Computed values

Q: What does r2SCAN+rVV10 + transition-state theory with a kT/h prefactor give for a •Si≡O_3 centre near the polar-face 4H-SiC/SiO2 interface (4.6 Å into the amorphous SiO2 from interface 1, the Si face, (0001), of 4H-SiC against SiO2, total charge 0, reaction: Si-H + H′2 → Si-H′ + HH′) (remark: one path at one site in one model; the same calculation in HSE06 missed its lab check)?
A: The log10 of the zero-point-energy-corrected forward reaction frequency in Hz (s⁻¹) at 125 °C is -23.3, the log10 of the zero-point-energy-corrected forward reaction frequency in Hz (s⁻¹) at 400 °C is -8.3, the zero-point-corrected log10 of the reverse reaction rate in s⁻¹ at 125 °C is -22.9 and the zero-point-corrected log10 of the reverse reaction rate in s⁻¹ at 400 °C is -8.1.

Q: What does r2SCAN give for an O atom (bonded to 4 In at 2.09 to 2.24 Å) in amorphous indium-gallium oxide (3:1 In:Ga) (defect-free, quenched sample 2) (remark: such values missed their lab check; a learned potential made the glass)?
A: The electric quadrupole coupling constant C_Q of the O-17 nucleus is 2.94 MHz and the η_Q is 0.45.

Task: estimate the harmonic transition-state theory on optB88-vdW//rev-vdW-DF2 result for the reaction Mo((CH3)3CN)2(NH2)* → Mo((CH3)3CN)2(NH)* + H* on Mo/N-terminated β-Mo2N(001) (remark: the same calculation in rev-vdW-DF2 missed its lab check on barriers; the program warned about an electronic state).
Answer: log10 of the forward rate constant in s⁻¹ at 200 °C 3.3, log10 of the forward rate constant in s⁻¹ at 300 °C 5.2, log10 of the forward rate constant in s⁻¹ at 400 °C 6.5 and log10 of the reverse rate constant in s⁻¹ at 300 °C, per site at unit coverages 3.2

Q: What does dielectric-dependent r2SCAN hybrid on r2SCAN geometries give for interstitial Cl at the Lomer edge dislocation in Si (space group Fd-3m) (Burgers vector 1/2⟨110⟩, line along ⟨110⟩, glide plane (001), core structure: 5/7 ring, one defect per 15.4 Å of line) (remark: the same calculation in r2SCAN missed its lab check; the crystal between the cell's cores is strongly sheared)?
A: The defect–dislocation binding energy for q = +1, positive for attraction is 2.68 eV.

Task: estimate the ωB97M-V//ωB97X-D3(BJ) result for the gas-phase dissociation TiPhCl3⁻ → TiCl3 + Ph⁻ (remark: not checked against measurements).
Answer: dissociation energy D_0 4.03 eV

Q: What does r2SCAN+rVV10 give for the reaction MoOCl4 → MoOCl3* + Cl* on bare (111) face of iridium (1.02 nm² cell) (remark: other bonds change too)?
A: The q_Bader of the reacting Ir atom at the transition state is 0.14 e, the q_Bader of the reacting Mo atom at the transition state is 1.90 e and the q_Bader of the reacting Cl atom at the transition state is -0.43 e.

Task: estimate the a collision-limit estimate on CCSD(T)//PBE0-D3(BJ) result for the gas-phase reaction Pd(PF3)2 → Pd(PF3) + PF3 (remark: not checked against measurements).
Answer: upper bound on log10(k∞/s⁻¹) at 200 °C 3.8, upper bound on log10(k∞/s⁻¹) at 300 °C 6.2 and upper bound on log10(k∞/s⁻¹) at 400 °C 7.9

Q: What does transition-state theory on ωB97M-V//r2SCAN+rVV10 give for bis(ethylcyclopentadienyl)ruthenium adsorbed on a full inhibitor layer of 1,3-diisopropylimidazol-2-ylidene (bound by IiPr + H* → C9H17N2*; 0.7 per nm²) on amorphous SiO2 surface with an OH density of 4.1 nm⁻² (1.45 nm² cell, gas at 10 Pa) (remark: not checked against measurements; one patch of a glass that a learned potential made; the slab has a lower form; with estimated vibrations)?
A: The base-10 logarithm of the equilibrium fractional coverage of the intact adsorbate at 250 °C, without reactions is -5.7.

Q: What does DD-RSH-CAM give for substitutional Er in diamond (C) (remark: not converged with the cell's size; this method missed its lab check; 4f levels left out)?
A: The (2+/1+) CTL above the VBM is 0.37 eV, the (2+/1+) CTL below the CBM is 5.19 eV, the (1+/0) CTL above the VBM is 1.21 eV, the (1+/0) CTL below the CBM is 4.35 eV, the (0/1-) CTL above the VBM is 2.49 eV and the (0/1-) CTL below the CBM is 3.07 eV.

Q: What does HSE06 on r2SCAN geometries (VASP) give for S on P's site at the coherent twin boundary on (111) in InP (space group F-43m) (a rotation twin, charge +1) (remark: not checked against measurements; uncertain by about 0.005 eV from the potential step across the fault)?
A: The dopant segregation energy at the site closest to the fault plane, taken from the side of the polar fault with the lower dopant energy, negative values meaning segregation is favored is -0.009 eV.

Task: estimate the rev-vdW-DF2 result for substitutional Sn on the In site in freestanding InSe monolayer.
Answer: ground-state charge for electron chemical potential at midgap 1 e

Q: What does r2SCAN+rVV10 give for the reaction Si-O + HCl → Si-Cl + H-O of one molecule with one Si-O bond in Si2N2O in non-crystalline form (at one 1.6 Å bond picked as typical, with the attacked Si bonded to 3 O and 1 N, and the leaving O to 2 Si at an angle of 145° to the bond, with the molecule beside it, before it reacts) (remark: a learned potential made the glass)?
A: The leaving-group distance d(Si–O_lg) at the attacked Si is 1.61 Å, the separation between the Si under attack and the incoming molecule's Cl is 3.17 Å, the distance d(Cl–H) between the molecule's Cl and the H being transferred is 1.30 Å and the distance of the transferred hydrogen atom from the leaving oxygen atom is 2.63 Å.

Task: estimate the LDA result for Be-doped rock-salt MgO (4 Be replacing Mg in 16 formula units) (one quasi-random cell, (111) film clamped to the lattice of NbN, space group P1, pseudocubic axes a ≤ b ≤ c) (remark: not checked against measurements; the rock-salt cell is probably only metastable; the rock-salt cell is far from its ideal form; for one orientation of the dopants; includes local shifts around the defects).
Answer: average a-axis polar displacement of magnesium atoms 0.098 Å, avg. Mg polar shift ∥ b 0.092 Å, avg. Mg polar shift ∥ c 0.129 Å and ionic polarization P_ion (nominal charges) 26.8 μC/cm²

Q: What does RPBE on rescaled rev-vdW-DF2 geometries give for substitutional In at a site 0.7 Å below the Ru(10-10) surface (In relaxes off the site) (remark: the same calculation in rev-vdW-DF2 missed its lab check on pure metals)?
A: The substitution energy of In for Ru (In referenced to gas-phase InH3 minus 3/2 H2, Ru to solid Ru) is -2.47 eV and the segregation energy ΔE_seg referenced to a like site 4.6 Å beneath the surface (negative values favour this site) is -1.91 eV.

Task: estimate the RPBE result for O at the Al(111)/TiN(111) coincidence interface with Ti-terminated TiN (one solute atom per 0.90 nm², matched at 13:12 surface cells, rotated by 16.1°, TiN strained by -1.7% and -1.7%) (remark: the same calculation in r2SCAN missed its lab check; an idealized interface, with no sites tried inside the TiN; the fracture surfaces are metastable; the conductor would break within itself first).
Answer: ΔW_sep per solute atom (Rice-Wang), solute on the TiN fracture surface, negative for embrittlement -1.68 eV

Q: What does LDA give for La,W-codoped polar orthorhombic HfO2 (Pca2₁) with 6.25% La and 3.12% W on the cation sites (stress-free, one quasi-random Hf29La2WO64 cell) (remark: not checked against measurements)?
A: The unit-cell dimension a is 5.209 Å, the unit-cell parameter b is 5.020 Å and the lattice parameter c is 5.036 Å.

Task: estimate the ωB97M-V//r2SCAN+rVV10 result for H2O adsorbed on the clean adatom–rest-atom reconstructed Ge(111)-(2×2) surface (coverage 0.60 per nm², intact) (remark: the same calculation in r2SCAN+rVV10 missed its lab check).
Answer: adsorbate binding energy E_b (more negative = stronger binding) -0.26 eV

Q: What does HSE06-D3(BJ)//r2SCAN+rVV10 give for the reaction HfCl4 → HfCl3* + Cl* at a full inhibitor layer of benzenethiol (bound by PhSH + OH* → C6H5S* + H2O; 4.2 per nm²), less one molecule per cell, on amorphous HfO2 surface with an OH density of 6.7 nm⁻² (1.19 nm² cell) (remark: not checked against measurements; one patch of a glass that a learned potential made)?
A: The reaction energy from the separated reactants to the adsorbed products is -0.78 eV.

Q: What does HSE06+D3(BJ)//r2SCAN+rVV10 give for W_6 cluster on monolayer MoSe2 (unreacted with the surface) (remark: the same calculation in r2SCAN+rVV10 missed its lab check)?
A: The energy of the heaped or upright form less the flat-lying form is -2.54 eV.

Task: estimate the RPBE ΔSCF on r2SCAN+rVV10 geometries result for an O atom (in C5CrO5; bonded to Cr, and to 2 Al and Ni of the surface) of reacted Cr(CO)6 (split into C5CrO5 (on Al and Ni) and CO (on Ni)) on pristine NiAl (110) facet (coverage 1.08 per nm²) (remark: its lab check passed, but had no case like this; other products may be lower).
Answer: binding energy E_b of the oxygen 1s level with respect to the Fermi energy after calibration to one experimental line 530.05 eV

Q: What does PBE0-D3(BJ) give for the gas-phase reaction Ni(CH2CHCH2)Cp → NiHCp + CH2CCH2 (remark: a bond opens before this saddle, over an unknown barrier)?
A: The modulus of the imaginary harmonic frequency of the transition structure is 458 cm-1, the C–H distance in the transition state, breaking bond is 1.738 Å, the Ni–C distance in the transition state, breaking bond is 2.992 Å and the d_TS(Ni-H), forming bond is 1.436 Å.

Q: What does ωB97M-V//ωB97X-D3(BJ) give for the dissociation of gaseous WO(NH2)2⁺ into W(NH2)2 and O⁺ (remark: not checked against measurements; a ground state's spin is unsure)?
A: The dissociation energy D_0 is 14.61 eV.

Q: What does optB88-vdW//r2SCAN+rVV10 give for the reaction acetone → C3H5O* + H* (by C-H scission) on bare (110) face of molybdenum (1.12 nm² cell) (remark: not checked against measurements)?
A: The ΔE_r for forming the adsorbed products from the non-interacting reactants, with the surface annealed is -2.40 eV.

Task: estimate the r2SCAN with a full core hole result for an O atom (neighbours Ga at 1.78 Å (which has 3 O), Ga at 1.90 Å (4 O), In at 2.26 Å (5 O); 2.83 Å from the defect) at an O vacancy (charge +2; the missing O was bonded to 1 In, 1 Ga and 2 Zn; nearest metals In at 2.2 Å, Ga at 2.4 Å, Zn at 2.4 Å, Zn at 2.5 Å and In at 3.6 Å) in amorphous InGaZnO4 quenched at 270 K/ps (1 eV broadening, energy scale calibrated to ZnO's measured peak) (remark: such values missed their lab check; a learned potential made the glass).
Answer: onset energy of the oxygen K-edge NEXAFS spectrum at the 0.25 Mb level 531.32 eV, O K-edge absorption centroid position in the 528–548 eV window 538.34 eV, photon energy of the 1st of 4 absorption maxima at the oxygen K edge 531.8 eV, O K-edge photoabsorption peak location (no. 2 of 4) 533.4 eV, E_peak (O K-edge absorption, peak 3 of 4) 537.1 eV and 4th peak energy in O K-XANES (of 4 peaks) 540.4 eV